With ωB97X-D3(BJ), we obtain for the gas-phase oxidative addition Rh(C2H4)2(acac) + N2H4 → Rh(C2H4)2(acac)(NH2)2 (acac: acetylacetonate) a Hirshfeld charge at the Rh center of the product of 0.51 e.